Calculated properties

Compound, Space group, System, Functional, Remark, "ΔV_rel (q = -2, EF = EV) [Å3]", "ΔV_rel (q = -2, EF = EC) [Å3]"
wurtzite GaN, P63mc, "Ge on Ga's site next to a vacancy of Ga, in the lowest form on its migration path", HSE06 hybrid DFT, a rival form or path lies close; not checked against measurements, 2.1, -10.1